Simulation summary

1. Ni5Pt3Si8 (Pm, #6), Fe_Ni center (site 5 of 5), on 1 of 10 sublattice sites: LDA (remark: doubtful: it includes the strain energy of another functional's geometry) substitution energy E_sub -0.35 eV